* TaTe4I [P-1], sheet, 1 layer: TASK valence band maximum below the vacuum level 5.20 eV
* Te3As4 [C2/m], neutral As vacancy (site 3 of 4), 42-atom cell: r2SCAN+D3(BJ) electronic density of states near the Fermi level (within about 0.4 eV) 0.266 states/eV per atom
* PtAu2 [P-3m1]: GGA-PBEsol atomic volume 16.2 Å³ per atom
* TaMn4Al3 [P4/mmm, no. 123], titanium atom occupying a tantalum lattice site, substitution level 1/4: PBEsol+DMFT long-time d-shell moment in the paramagnet (maximum over sites) 2.525 μ_B, largest unscreened (instantaneous) d-shell local moment 2.924 μ_B
* Au4Ag4Sn [I4/mmm], neutral Ag vacancy, 27-atom cell: r²SCAN electronic density of states near the Fermi level (within about 0.4 eV) 0.273 states/eV per atom
* ScNi2B2C [I4/mmm], (100) surface, 8.4 Å film: HSE06 (remark: doubtful: it includes the strain energy of another functional's geometry) surface energy γ 2.48 J/m²
* PbCd2HgSe4 [I-42m, no. 121]: GGA-PBEsol atomic volume 30.9 Å³ per atom
* In3GaPAs3 [Cm, no. 8], (010) slab, 10.5-Å-thick slab: PBEsol+D3 valence band maximum below the vacuum level 4.92 eV
* tetragonal zircon BiVO4 [I41/amd, no. 141], (100) slab, 11.0-Å-thick slab: SG4 (remark: doubtful: it includes the strain energy of another functional's geometry) surface energy γ 0.30 J/m²
* SbSeCl [C2/m], sheet, 2 layers: PBEsol+D3(BJ) E_vac − E_CBM 4.93 eV
* In2Al3P3As2 [Cm]: r²SCAN atomic volume 23.4 Å³ per atom
* As2Se3 [C2/m, no. 12], ultrathin sheet, layer number N = 1: PBEsol+D3 E_vac − E_CBM 4.45 eV
* Zr3TaSi2 [Fmm2], (110) surface, 6.8 Å film: r²SCAN mean nearest-neighbour distance 2.689 Å, film thickness measured between the outermost atomic centers 5.546 Å, shortest interatomic distance d_min 2.575 Å
* NiCu3Al2 [C2/m]: PET-OMat-S (machine-learned potential) atomic volume 12.7 Å³ per atom
* Ga4PAs2Sb [Pm], neutral Sb vacancy, 32-atom cell, from the pure elements: optB86b-vdW (remark: doubtful: it includes the strain energy of another functional's geometry) defect formation energy 1.71 eV
* Ga2Al2NP3 [R3m, no. 160]: SevenNet-0+D3(BJ) (machine-learned potential) (remark: without LO-TO splitting) highest-frequency Γ mode without LO–TO splitting 664 cm-1